Compound & Space group & System & Theory & Result \\
\hline
double perovskite LiLa$_2$NbO$_6$ & - & - & r²SCAN & atomic volume 12.9 A^3/atom \\
La$_2$MgZrO$_6$ & P2$_1$/c, #14 & - & r²SCAN & static k value 27.5 \\
Hf$_3$As$_2$ & Pnma, #62 & - & r²SCAN & magnetization M 0.00 μB/atom \\
BaSi$_6$ON$_8$ & Imm2, #44 & interstitial Ar (Ar$_{i}$) & the study of a defect (r2SCAN, against HSE06's band edges) & mid-gap defect formation energy in the most favourable chemical-potential limit 4.38 eV; energy to form the interstitial from its elemental reservoir at a mid-gap Fermi level 4.38 eV \\